First-principles data

Calculations on an ordered In0.6Ga0.4Te(110) slab [No. 139] (9.1 Å film) with PET-MAD-S 1.6 (machine-learned potential) yield a surface energy of 0.3 J/m².

Calculations on a V3Cu(010) slab [No. 65] (7.8 Å film) with r2SCAN+D3(BJ) yield a surface energy of 3.0 J/m².